Calculations on Cs5ThSe4 (C2/m, No. 12) with r²SCAN+rVV10 yield a formation energy of -1.43 eV per atom.
With r²SCAN+U, we obtain for Sr2CoTcO6 (P-1) a formation energy of -2.33 eV per atom.
With r2SCAN, we obtain for Y5BiP6 (C2/m) a formation energy of -1.50 eV per atom.
With r2SCAN, we obtain for Cs3Rh2O4 (Cmcm, No. 63) a formation energy of -1.19 eV per atom.
With r2SCAN, we obtain for Cs5OsO6 (C2/m, No. 12) a formation energy of -1.47 eV per atom.
With r²SCAN+U+rVV10, we obtain for TlTiVCl6 (C2/c, No. 15) a formation energy of -1.63 eV per atom.
With r²SCAN+U, we obtain for MnFe(PO4)2 (Pmc21, No. 26) a formation energy of -2.26 eV per atom.
With r2SCAN, we obtain for Ba7Al4Sn9 (Fmm2, No. 42) a formation energy of -0.64 eV per atom.
Calculations on Ti2CrRh (P4/mmm, No. 123) with r2SCAN yield a formation energy of -0.43 eV per atom.
With r²SCAN+rVV10, we obtain for Pu2Br8F (C2/m) a formation energy of -1.53 eV per atom.
Calculations on Nb2W3 (I4/mmm, No. 139) with r2SCAN yield a formation energy of -0.05 eV per atom.
Calculations on Tl3OsBr2Cl6 (C2/m, No. 12) with r²SCAN+rVV10 yield a formation energy of -0.84 eV per atom.